{"formula": "Y3AlThGe3O14", "sg": "#166", "case": "(11-20) surface", "xc": "r²SCAN", "E_surf [J m-2]": 1.08}
{"formula": "GeSiB5", "sg": "#5", "case": "(001) surface", "xc": "r²SCAN", "E_surf [J m-2]": 2.50}
{"formula": "BiMg2VO6", "sg": "#63", "case": "(130) surface", "xc": "r²SCAN", "remark": "may be polar", "E_surf [J m-2]": 1.52}
{"formula": "La3Ni2RhZn3", "sg": "#189", "case": "(21-31) surface, spin polarization neglected", "xc": "r²SCAN", "E_surf [J m-2]": 1.06}
{"formula": "YTiSi", "sg": "#129", "case": "(001) surface", "xc": "r²SCAN", "E_surf [J m-2]": 0.83}
{"formula": "FeGa", "sg": "#123", "case": "(201) surface", "xc": "r²SCAN", "E_surf [J m-2]": 1.39}
{"formula": "CsPb26Se26F", "sg": "#225", "case": "(210) surface", "xc": "r²SCAN", "E_surf [J m-2]": 0.27}
{"formula": "LaLu(BO3)2", "sg": "P-1", "case": "(001) surface", "xc": "r²SCAN", "E_surf [J m-2]": 0.74}